Calculated properties

With r2SCAN, we obtain for an O atom (bonded to 1 In, 2 Ga and 1 Zn; 3.05 Å from the defect) at interstitial H (charge +1; as a hydroxyl; nearest metals Zn at 2.3 Å, Zn at 2.4 Å, Zn at 2.5 Å, Zn at 2.6 Å and In at 2.8 Å) in non-crystalline In–Ga–Zn oxide with [In]:[Ga]:[Zn] = 1:3:6 (remark: such values missed their lab check; a learned potential made the glass; includes a lasting rearrangement of the glass) a ¹⁷O QCC (C_Q) of -2.59 MHz and a quadrupolar asymmetry of 0.80.

Calculations on an O atom (bonded to 2 In, 1 Ga and 1 Zn; 2.53 Å from the defect) at interstitial H (charge -1; as a hydroxyl; nearest metals Ga at 2.3 Å, In at 2.7 Å, Zn at 2.7 Å, In at 2.9 Å and In at 3.0 Å) in non-crystalline In–Ga–Zn oxide with [In]:[Ga]:[Zn] = 2:1:3 with HSE06 on r2SCAN geometries (remark: such values missed their lab check; a learned potential made the glass; the structure isn't a minimum in HSE06; it may ionize in a larger cell; metals trap two of the electrons, and in HSE06 such forms are almost never as stable as charge +1) yield a ¹⁷O QCC (C_Q) of 2.65 MHz.

Calculations on an O atom (bonded to 1 In and 2 Ga; 3.41 Å from the defect) at interstitial H (charge -1; as H on metal; nearest metals In at 1.7 Å, In at 2.3 Å, Ga at 3.0 Å, In at 3.1 Å and Ga at 3.1 Å) in a-InGaO (In:Ga = 1:2) with LAK on r2SCAN geometries (remark: such values missed their lab check; a learned potential made the glass; usually not the lowest form at this charge) yield a ¹⁷O QCC (C_Q) of 5.67 MHz.

Calculations on an O atom (bonded to 3 Ga and 1 Zn; to 2 Ga and 1 Zn without the defect; 3.02 Å from the defect) at an O vacancy with one H 2.6 Å away (charge -1; as H on metal; the missing O was bonded to 3 Ga; the metals nearest to the vacant site are Ga at 1.4 Å, Ga at 1.6 Å, Ga at 2.2 Å, Ga at 3.4 Å and Zn at 3.4 Å) in a-GaZnO (Ga:Zn = 2:1) with r2SCAN (remark: such values missed their lab check; a learned potential made the glass; metals trap two of the electrons; the sign means little, as η is near 1) yield a ¹⁷O QCC (C_Q) of -3.14 MHz and a quadrupolar asymmetry of 0.95.

Calculations on an O atom (bonded to 1 Ga and 3 Zn at 1.85 to 2.34 Å) in amorphous In-Ga-Zn oxide (In:Ga:Zn = 1:1:2) (defect-free, quenched sample 7) with r2SCAN (remark: such values missed their lab check; a learned potential made the glass) yield a ¹⁷O QCC (C_Q) of 3.23 MHz and a quadrupolar asymmetry of 0.51.

With HSE06 on r2SCAN geometries, we obtain for an O atom (bonded to 3 Ga; 2.66 Å from the defect) at an O vacancy with one H 2.4 Å away (charge -1; as H on metal; the missing O was bonded to 4 Ga; the metals nearest to the vacant site are Ga at 1.2 Å, Ga at 1.5 Å, Ga at 3.2 Å, Ga at 3.4 Å and Ga at 3.4 Å) in non-crystalline Ga2O3 (remark: such values missed their lab check; a learned potential made the glass; metals trap two of the electrons) a ¹⁷O QCC (C_Q) of 6.34 MHz.

Calculations on an O atom (bonded to 2 In and 2 Zn; 2.61 Å from the defect) (the lower in coupling of 2 such) at interstitial H (charge -1; as H on metal; nearest metals In at 1.9 Å, In at 2.0 Å, Zn at 2.3 Å, Zn at 2.8 Å and In at 3.2 Å) in non-crystalline In–Ga–Zn oxide with [In]:[Ga]:[Zn] = 3:1:2 with HSE06 on r2SCAN geometries (remark: such values missed their lab check; a learned potential made the glass; usually not the lowest form at this charge) yield a ¹⁷O QCC (C_Q) of -2.08 MHz.

Calculations on an O atom (of a hydroxyl; neighbours Ga at 1.82 Å (which has 4 O), Ga at 2.05 Å (6 O); H at 0.980 Å; 0.98 Å from the defect) at interstitial H (charge -1; as a hydroxyl; nearest metals Ga at 2.3 Å, Ga at 2.6 Å, In at 2.7 Å, Ga at 2.8 Å and Ga at 3.1 Å) in a-InGaO (In:Ga = 1:5) with LAK on r2SCAN geometries (remark: such values missed their lab check; a learned potential made the glass; metals trap two of the electrons, and in HSE06 such forms are almost never as stable as charge +1) yield a ¹⁷O QCC (C_Q) of 5.89 MHz and a quadrupolar asymmetry of 0.88.

Calculations on an O atom (bonded to 2 In and 2 Zn; to 2 In and 1 Zn without the defect; 2.62 Å from the defect) at an O vacancy holding one H (charge -1; as H on metal; the missing O was bonded to 2 In and 2 Zn; nearest metals Zn at 1.7 Å, In at 1.9 Å, Zn at 2.2 Å, In at 2.4 Å and Zn at 3.3 Å) in amorphous In-Ga-Zn oxide (In:Ga:Zn = 3:1:1) with HSE06 on r2SCAN geometries (remark: such values missed their lab check; a learned potential made the glass; it may ionize in a larger cell; metals trap two of the electrons, and in HSE06 such forms are almost never as stable as charge +1) yield a ¹⁷O QCC (C_Q) of 3.27 MHz.

Calculations on an O atom (bonded to 3 In; 2.95 Å from the defect) at an O vacancy with one H 3.3 Å away (charge -1; as H on metal; the missing O was bonded to 3 In and 1 Zn; the metals nearest to the vacant site are In at 1.8 Å, In at 1.9 Å, In at 2.0 Å, In at 3.4 Å and In at 3.5 Å) in a-InZnO (In:Zn = 2:1) with LAK on r2SCAN geometries (remark: such values missed their lab check; a learned potential made the glass; metals trap two of the electrons, and in HSE06 such forms are almost never as stable as charge +1) yield a ¹⁷O QCC (C_Q) of 5.13 MHz.

Calculations on an O atom (bonded to 2 Ga and 1 Zn; 3.94 Å from the defect) at an O vacancy (charge +2; the missing O was bonded to 2 Ga and 2 Zn; nearest metals Ga at 2.2 Å, Zn at 2.4 Å, Zn at 2.5 Å, Ga at 2.6 Å and Ga at 3.2 Å) in amorphous Ga-Zn oxide (Ga:Zn = 1:1) with LAK on r2SCAN geometries (remark: such values missed their lab check; a learned potential made the glass) yield a ¹⁷O QCC (C_Q) of 4.77 MHz.

Calculations on an O atom (bonded to 1 In and 2 Ga; 2.95 Å from the defect) at an O vacancy with one H 2.0 Å away (charge -1; as H on metal; the missing O was bonded to 1 In and 2 Ga; the metals nearest to the vacant site are Ga at 1.5 Å, In at 1.6 Å, Ga at 2.3 Å, Ga at 3.3 Å and Zn at 3.6 Å) in non-crystalline In–Ga–Zn oxide with [In]:[Ga]:[Zn] = 1:4:1 with r2SCAN (remark: such values missed their lab check; a learned potential made the glass; metals trap two of the electrons, and in HSE06 such forms are almost never as stable as charge +1) yield a ¹⁷O QCC (C_Q) of 6.15 MHz and a quadrupolar asymmetry of 0.44.